{"formula": "Ni_5 cluster on the clean distorted cubic TaN(100) surface", "case": "lowest flat-lying form", "xc": "GGA-PBEsol", "remark": "a soft, vacancy-free slab, unlike the real crystal; the flat form isn't level", "shortest Ni-Ni bond length in the cluster [Å]": 2.29, "shortest distance to a surface N atom [Å]": 1.83, "net Bader charge of the cluster [e]": -0.66, "total Hirshfeld spin moment of the cluster [μ_B]": 0.0, "adhesion energy of the cluster to the support, without cluster relaxation energy (positive = attractive) [eV]": 11.00}
{"formula": "cluster of 2 Ni atoms on adsorbate-free Ge(100) in the p(2×2) buckled-dimer reconstruction", "case": "lowest form found, including any reaction with the surface", "xc": "r2SCAN+rVV10", "remark": "an atom lies within the surface; it reacts with the surface, and a lower structure may well be missing", "shortest Ni-Ni bond length in the cluster [Å]": 2.50, "shortest distance to a surface Ge atom [Å]": 2.21, "net Bader charge of the cluster [e]": -0.40, "total Hirshfeld spin moment of the cluster [μ_B]": 0.0, "adhesion energy of the cluster to the support, without cluster relaxation energy (positive = attractive) [eV]": 7.12}
{"formula": "Ni6 cluster adsorbed on clean AlN(101̄0)", "case": "lowest heaped or upright form", "xc": "r2SCAN+rVV10", "remark": "the program warned about an electronic state", "shortest Ni-Ni bond length in the cluster [Å]": 2.22, "shortest distance to a surface N atom [Å]": 1.85, "net Bader charge of the cluster [e]": -0.39, "total Hirshfeld spin moment of the cluster [μ_B]": 4.3, "adhesion energy of the cluster to the support, without cluster relaxation energy (positive = attractive) [eV]": 10.10}
{"formula": "Ni4 cluster adsorbed on clean NiAl(110)", "case": "lowest heaped or upright form", "xc": "r2SCAN+rVV10", "shortest Ni-Ni bond length in the cluster [Å]": 2.26, "shortest distance to a surface Ni atom [Å]": 2.37, "net Bader charge of the cluster [e]": -0.99, "total Hirshfeld spin moment of the cluster [μ_B]": 3.3, "adhesion energy of the cluster to the support, without cluster relaxation energy (positive = attractive) [eV]": 7.90}